At the scalar-relativistic r²SCAN level, an isolated pair of neutral Re atoms (lowest electronic state found, spin-unrestricted) shows a net unpaired electron count at an internuclear distance of 1.4 Å of 2, a net unpaired electron count at an internuclear distance of 1.5 Å of 2, a net unpaired electron count at an internuclear distance of 1.6 Å of 2 and a net unpaired electron count at an internuclear distance of 1.8 Å of 2.

According to scalar-relativistic ωB97M-V, a pair of neutral Mn and Kr atoms in vacuum (for the lowest-energy unrestricted determinant found) (remark: unlike r2SCAN's) has a net unpaired electron count at an internuclear distance of 0.35 Å of 1 and a net unpaired electron count at an internuclear distance of 1.6 Å of 3.

According to scalar-relativistic r²SCAN, a pair of neutral O and Mn atoms in vacuum (for the lowest-energy unrestricted determinant found) has a net unpaired electron count at an internuclear distance of 0.125 Å of 3, a net unpaired electron count at an internuclear distance of 0.15 Å of 3, a net unpaired electron count at an internuclear distance of 0.2 Å of 1, a net unpaired electron count at an internuclear distance of 0.25 Å of 1, a net unpaired electron count at an internuclear distance of 0.3 Å of 1 and a net unpaired electron count at an internuclear distance of 0.35 Å of 1.

At the scalar-relativistic r²SCAN level, a pair of neutral Ti and In atoms in vacuum (for the lowest-energy unrestricted determinant found) shows a net unpaired electron count at an internuclear distance of 2.4 Å of 5.

At the scalar-relativistic r²SCAN level, a pair of neutral Cu and Kr atoms in vacuum (for the lowest-energy unrestricted determinant found) shows a net unpaired electron count at an internuclear distance of 0.6 Å of 1, a net unpaired electron count at an internuclear distance of 0.7 Å of 1, a net unpaired electron count at an internuclear distance of 0.8 Å of 1, a net unpaired electron count at an internuclear distance of 0.9 Å of 1, a net unpaired electron count at an internuclear distance of 1 Å of 1 and a net unpaired electron count at an internuclear distance of 1.1 Å of 1.

According to scalar-relativistic Hartree-Fock, a pair of neutral He and Ni atoms in vacuum (for the lowest-energy unrestricted determinant found) (remark: unlike r2SCAN's) has a net unpaired electron count at an internuclear distance of 1 Å of 2, a net unpaired electron count at an internuclear distance of 1.1 Å of 2, a net unpaired electron count at an internuclear distance of 1.2 Å of 2, a net unpaired electron count at an internuclear distance of 1.3 Å of 2 and a net unpaired electron count at an internuclear distance of 1.4 Å of 2.

According to scalar-relativistic r²SCAN, a pair of neutral Pd and Pb atoms in vacuum (for the lowest-energy unrestricted determinant found) has a net unpaired electron count at an internuclear distance of 1 Å of 2, a net unpaired electron count at an internuclear distance of 1.1 Å of 2, a net unpaired electron count at an internuclear distance of 1.2 Å of 2, a net unpaired electron count at an internuclear distance of 1.3 Å of 2, a net unpaired electron count at an internuclear distance of 1.4 Å of 2 and a net unpaired electron count at an internuclear distance of 1.5 Å of 2.

According to scalar-relativistic r²SCAN, a pair of neutral Li and Pt atoms in vacuum (for the lowest-energy unrestricted determinant found) has a net unpaired electron count at an internuclear distance of 1.5 Å of 1, a net unpaired electron count at an internuclear distance of 1.6 Å of 1 and a net unpaired electron count at an internuclear distance of 1.8 Å of 1.

According to scalar-relativistic CCSD(T), a pair of neutral B and Rh atoms in vacuum (for the lowest-energy unrestricted determinant found) (remark: unlike r2SCAN's) has a net unpaired electron count at an internuclear distance of 0.2 Å of 0.00 and a net unpaired electron count at an internuclear distance of 0.8 Å of 2.

At the scalar-relativistic r²SCAN level, an isolated pair of neutral Co and Cu atoms (lowest electronic state found, spin-unrestricted) shows a net unpaired electron count at an internuclear distance of 1.5 Å of 2, a net unpaired electron count at an internuclear distance of 1.6 Å of 2, a net unpaired electron count at an internuclear distance of 1.8 Å of 2 and a net unpaired electron count at an internuclear distance of 2 Å of 2.

According to scalar-relativistic ωB97M-V, a pair of neutral Ar and Mo atoms in vacuum (for the lowest-energy unrestricted determinant found) (remark: unlike r2SCAN's) has a net unpaired electron count at an internuclear distance of 0.3 Å of 4, a net unpaired electron count at an internuclear distance of 1.2 Å of 2 and a net unpaired electron count at an internuclear distance of 2 Å of 4.

At the scalar-relativistic r²SCAN level, a pair of neutral Rh and Pt atoms in vacuum (for the lowest-energy unrestricted determinant found) shows a net unpaired electron count at an internuclear distance of 1 Å of 3, a net unpaired electron count at an internuclear distance of 1.1 Å of 3, a net unpaired electron count at an internuclear distance of 1.2 Å of 3, a net unpaired electron count at an internuclear distance of 1.3 Å of 3, a net unpaired electron count at an internuclear distance of 1.4 Å of 3 and a net unpaired electron count at an internuclear distance of 1.5 Å of 3.